{"formula": "gaseous WCl5(NCO)", "case": "name: pentachloro(isocyanato)tungsten", "xc": "binary-encounter-Bethe (BEB) theory on Hartree-Fock orbitals with an ωB97M-V threshold", "remark": "not checked against measurements; Hartree-Fock's electronic state may differ from DFT's", "⟨σ_ion v⟩ for Maxwellian electrons at kT_e = 2 eV [m³/s]": 3e-16, "⟨σ_ion v⟩ for Maxwellian electrons at kT_e = 3 eV [m³/s]": 3.1e-15, "⟨σ_ion v⟩ for Maxwellian electrons at kT_e = 5 eV [m³/s]": 2.4e-14, "⟨σ_ion v⟩ for Maxwellian electrons at kT_e = 10 eV [m³/s]": 1.4e-13}